## Al6CrV4SiO24 (P1)
r²SCAN results
volume: 11.6 Å^3/atom

## silicon carbide (SiC) (#156)
HSE06 results
theoretical electronic band gap: 1.80 eV
expt.: SiC (4H, P63mc): band gap = 3.2 eV (298 K)

## norbergite-type Al3BO6
r²SCAN results
theoretical density: 3.78 g/cm^3
E_compound − E_competing phases: 18 meV per atom
cohesive energy per atom: 6.52 eV atom⁻¹

## (111) LiMoO3 surface (#2), against: TiO2
band alignment in G0W0 (on r2SCAN's bands) results
G0W0 ionization potential: 5.51 eV
G0W0 electron affinity: 3.04 eV
G0W0 conduction band offset at the most stable surface relative to rutile TiO2: 1.75 eV
hole barrier height Φ_h from rutile-phase TiO2 (G0W0): -2.66 eV
G₀W₀ limiting barrier height for carriers from rutile TiO2: -2.66 eV

## Be3Cl3PS2Si (#24)
r2SCAN+rVV10 results
volume: 18.1 Å^3/atom

## B2Cd2Rh5Si (#47)
r²SCAN results
theoretical density: 9.95 g/cm^3
E_compound − E_competing phases: 40 meV per atom
cohesive energy per atom: 5.09 eV atom⁻¹
D(E_F): 0.34 per eV per atom

## BaCuGe (Pnma), (101) surface
r²SCAN results
specific surface energy: 0.53 J m⁻²

## Ag5Au2In5O48S12 (#2)
HSE06 results
theoretical direct gap E_g^dir: 2.44 eV
theoretical band-gap energy (incl. SOC): 2.26 eV
theoretical density: 3.98 g/cm^3